At the DFT (r2SCAN) level, a Ga dangling bond (backed by three N) with the Ga replaced by Si, near the interface of Si3N4 on the polar faces of Al0.25Ga0.75N (0.6 Å into the Al0.25Ga0.75N from interface 1, the metal face, (0001), of Al0.25Ga0.75N against Si3N4) (remark: one site in one model; the defect moves or rebonds away from this site; not checked against measurements) shows a passivation reaction energy (negative if exothermic) exchanging atoms with Si and α-Ga (Fermi level at mid-gap of Al0.25Ga0.75N) of -0.31 eV.
At the hybrid DFT (HSE06) level, a Ga dangling bond (backed by three N) with the Ga replaced by Si, near the interface of SiO2 on the polar faces of Al0.25Ga0.75N (0.5 Å into the Al0.25Ga0.75N from interface 1, the metal face, (0001), of Al0.25Ga0.75N against SiO2) (remark: one site in one model; a nearby site is lower; a lower state of another sort isn't counted; a hybrid's energy for a metal is a doubtful reference; not checked against measurements) shows a passivation reaction energy (negative if exothermic) exchanging atoms with Si and α-Ga (Fermi level at mid-gap of Al0.25Ga0.75N) of 0.20 eV.